Computed values

1. Cl-doped rutile GeO$_2$ (P42/mnm) with 3.12% of the O sites substituted (2.2×10²¹ cm⁻³), periodically repeated neutral dopants, lattice constants fixed at the undoped r2SCAN values, no SOC: TASK on r2SCAN geometries (remark: the same calculation in HSE06 missed its lab check) calculated E$_g$(doped) − E$_g$(undoped), taken between host-like band edges -0.061 eV
2. half-cell reaction [TiF$_2$(OH)$_3$(H$_2$O)]⁻(aq) + H⁺(aq) + e⁻ ⇌ [TiF$_2$(OH)$_2$(H$_2$O)$_2$]⁻(aq): PBE0-D3(BJ)/SMD//B3LYP-D4 with no outer waters (remark: the same calculation in ωB97M-V/SMD missed its lab check; the method's mean absolute error on like measurements is 0.38 V) standard reduction potential vs. SHE -0.53 V